Computed values

GeLa4Pd12 (space group #229) | r2SCAN | shear modulus 24.2 GPa | modulus of elasticity 68.1 GPa | lateral contraction ratio ν 0.41 | mass density 9.93 g/cc | bulk modulus 123 GPa | universal anisotropy 0.25
CdI2-type vanadium(II) iodide (space group #164) | r2SCAN+U+rVV10 | shear modulus 12.2 GPa | modulus of elasticity 30.6 GPa | lateral contraction ratio ν 0.25 | mass density 5.18 g/cc | bulk modulus 18.2 GPa | universal anisotropy 2.5 [observed: density = 5000 kg/m³ (hexagonal), bulk modulus = 27.4 GPa]